formula, symmetry, case, method, result
Co4AgRu5, P4/mmm, on the lattice of Co4AgAl5, PBEsol+DMFT, maximum PM-phase persistent d-shell moment 0.913 μB; max. instantaneous d moment 1.653 μB; quasiparticle mass renormalisation 2.034
VMnPt4Al2, "P4mm, no. 99", +0.75% shear strain between [100] and [001], PBEsol+DMFT, maximum PM-phase persistent d-shell moment 3.615 μB; max. instantaneous d moment 3.754 μB